{"compound": "Al5 Ti3", "space_group": "Fmm2, orthorhombic", "method": "HSEsol", "calculated bandgap [eV]": 0.00}
{"compound": "Al1 Ga2 Mn6 Si3", "space_group": "Immm, orthorhombic", "method": "DFT (PBEsol)", "E_mix (ref. Mn2AlSi and Mn2GaSi, both I4/mmm) [meV atom⁻¹]": -3.062, "Poisson's ratio (Hill)": 0.324, "longitudinal wave velocity of the polycrystalline aggregate [km/s]": 6.325, "v_t (polycrystal) [km/s]": 3.227, "Debye temperature from elastic constants [K]": 471.6}
{"compound": "Al1 Bi1 Fe1 La1 O6", "space_group": "R3, rhombohedral", "method": "rMGGAC", "remark": "not the ground state; doubtful", "average electron effective mass [m_0]": 1.57}
{"compound": "Ga5C3N", "space_group": "P63mc", "system": "on the lattice of Al5C3N", "method": "DFT (PBEsol)", "remark": "doubtful", "static ε_r": 21.4}
{"compound": "Ca3LaFe4C4", "space_group": "I4mm", "method": "HSEsol", "atomic volume [Å3/atom]": 16.0}
{"compound": "Ru1 Sc2 Sn1", "space_group": "P4/mmm, tetragonal", "method": "HSE06 hybrid DFT", "density of states N(E) averaged over approximately E_F ± 0.2 eV [states/eV per atom]": 0.257, "⟨v_F⟩ [10⁵ m/s]": 6.572}
{"compound": "Al3 Ga1 N4", "space_group": "P-43m, cubic", "system": "at a pressure of 5 GPa", "method": "DFT (PBEsol)", "remark": "without LO-TO splitting", "highest Γ-point phonon frequency [1/cm]": 723}
{"compound": "Pt1 S1", "space_group": "P42/m, tetragonal", "system": "+0.75% (001) biaxial strain", "method": "DFT-LDA", "E(ε) − E(0) [meV atom⁻¹]": 1.486, "avg. in-plane stress (+ = tension) [GPa]": 1.880}
{"compound": "Be2 Mg1 S2 Se1", "space_group": "Cc, monoclinic", "system": "uniaxial [001] strain of -1.2%", "method": "SG4", "atomic volume [Å3/atom]": 17.4}
{"compound": "Ag1 B1 Pd2", "space_group": "R3m, rhombohedral", "method": "PET-OMat-S (machine-learned potential)", "modulus of rigidity (Hill average) [GPa]": 31.08, "E_Hill [GPa]": 85.64, "elastic stiffness coefficient c11 [GPa]": 144.7, "elastic stiffness coefficient c12 [GPa]": 90.94, "elastic stiffness coefficient c13 [GPa]": 104.9, "elastic stiffness coefficient c33 [GPa]": 171.6}
{"compound": "ZnTlAlSe3Te", "space_group": "P1", "system": "-1% biaxial strain in the (001) plane", "method": "DFT (PBEsol)", "calculated bandgap [eV]": 0.31}
{"compound": "CaInAlGe2", "space_group": "P3m1", "system": "on the lattice of SrInAlGe2", "method": "r2SCAN meta-GGA", "frequency of the lowest Γ-point optical mode (negative values denote imaginary frequencies) [1/cm]": 59.93}
{"compound": "RbPbI3", "space_group": "I4/mcm", "method": "r2SCAN meta-GGA", "average electron effective mass [m_0]": 0.20}
{"compound": "Ca1 In1 Zn1", "space_group": "I4/mmm, tetragonal", "method": "DFT (PBEsol)", "atomic volume [Å3/atom]": 24.2}
{"compound": "Br4 Cl1 I1 Zr2", "space_group": "Pm, monoclinic", "method": "HSE06+D3(BJ)", "calculated bandgap [eV]": 0.64}
{"compound": "As1 B4 P1 Sb2", "space_group": "Pmm2, orthorhombic", "method": "mTASK", "direction-averaged hole mass m_h (harmonic mean) [m_0]": 0.196}
{"compound": "Mg1 N1 Zr3", "space_group": "Pmmm, orthorhombic", "method": "DFT (PBEsol)", "frequency of the lowest Γ-point optical mode (negative values denote imaginary frequencies) [1/cm]": 132.3, "λ_ep": 0.323, "electron mean free path (EMFP) at 300 K [nm]": 5.937}
{"compound": "H3 Li1 Zn1", "space_group": "R-3c, rhombohedral", "method": "r2SCAN+D3(BJ)", "ε_∞ (isotropic average)": 4.236, "n_∞ (orientational average)": 2.058, "birefringence n_∥ − n_⊥ relative to the optic axis": -0.066}
{"compound": "Cd1 H6 Ir1 Na1", "space_group": "F-43m, cubic", "system": "at a pressure of 7.5 GPa", "method": "HSE06 hybrid DFT", "cell length a [Å]": 6.726, "mass per unit volume [g/cm3]": 7.285, "average distance from each atom to its closest neighbor [Å]": 1.813, "minimum distance from Cd to its nearest neighbors [Å]": 2.378, "maximum distance from Cd to its first-shell neighbors [Å]": 2.378, "volume change [%]": -9.634}
{"compound": "Ag1 O2 Pb1", "space_group": "P4/mmm, tetragonal", "method": "MACE-MPA-0 (machine-learned potential)", "frequency of the lowest Γ-point optical mode (negative values denote imaginary frequencies) [1/cm]": -139.7}
{"compound": "NiAlGe", "space_group": "F-43m", "system": "+2.4% uniaxial strain along [110], other dimensions held", "method": "r2SCAN meta-GGA", "average distance from each atom to its closest neighbor [Å]": 2.430, "minimum distance from Ni to its nearest neighbors [Å]": 2.429, "maximum distance from Ni to its first-shell neighbors [Å]": 2.451}
{"compound": "Au1 Si1", "space_group": "Immm, orthorhombic", "method": "HSE06 hybrid DFT", "atomic volume [Å3/atom]": 18.3}
{"compound": "MgBeZn2Te4", "space_group": "R3m", "method": "HSE06 hybrid DFT", "atomic volume [Å3/atom]": 28.4}
{"compound": "Al5 Rh3 Ru2", "space_group": "P4/mmm, tetragonal", "method": "r2SCAN meta-GGA", "atomic volume [Å3/atom]": 13.2}
{"compound": "Ca1 Ga4 Pt3", "space_group": "P4/mmm, tetragonal", "method": "PET-OMAD-S (machine-learned potential)", "E_f [eV atom⁻¹]": -0.70}
{"compound": "Mn1 Na2 S4 Sn1", "space_group": "I-4, tetragonal", "method": "r2SCAN+rVV10", "remark": "doubtful: it relaxed to a cell whose proportions differ from the given one's by over 8%", "atomic volume [Å3/atom]": 24.6}
{"compound": "Nb2Pt", "space_group": "I4/mcm", "system": "-1.6% biaxial strain in the (001) plane", "method": "HISS+SOC", "calculated bandgap [eV]": 0.00, "experiment": "unstrained Nb2Pt (P42/mnm): band gap = 0 eV (a metal, no gap)"}
{"compound": "Be1 Cd3 Te4", "space_group": "P-43m, cubic", "method": "HSE06 hybrid DFT", "calculated bandgap [eV]": 2.03}
{"compound": "C1 Ta1", "space_group": "P-62m, hexagonal", "system": "in the unit cell of TaN", "method": "r2SCAN meta-GGA", "average distance from each atom to its closest neighbor [Å]": 2.123, "average nearest-neighbor distance at the 5-coordinate C site [Å]": 2.140}
{"compound": "Ag1 Au1 Se4 Si1 Zn1", "space_group": "I-4, tetragonal", "method": "HISS+SOC", "Debye temperature from elastic constants [K]": 208.9}
{"compound": "TiRh3", "space_group": "Pm-3m", "method": "HSE03", "density of states N(E) averaged over approximately E_F ± 0.2 eV [states/eV per atom]": 0.652, "⟨v_F⟩ [10⁵ m/s]": 5.260}
{"compound": "Ag2 Cs1 K1 S4 Zr1", "space_group": "P2, monoclinic", "system": "+2.4% (010) biaxial strain", "method": "DFT (PBEsol)", "remark": "without LO-TO splitting", "highest Γ-point phonon frequency [1/cm]": 369}